r2SCAN+rVV10 predicts that perovskite SrTiO3 with 4 Sn for Ti in 8 formula units (one quasi-random cell, stress-free) (remark: not checked against measurements) has an energy relative to 0.5 perovskite SrTiO3 + 0.5 perovskite SrSnO3 of 40.7 meV per formula unit.